Rb4Np3PuO12 [Fmmm, #69] / r²SCAN shifted to the HSE06 gap / na(589 nm) 2.26 / refractive index n along [010] at λ = 589 nm 2.46 / index of refraction along c at a wavelength of 589 nm 2.49